DFT results

Formula  Space group  Functional  Calculated electronic band gap [eV]
Cd2SeTe  I-42d, no. 122  DFT (LDA)  0.57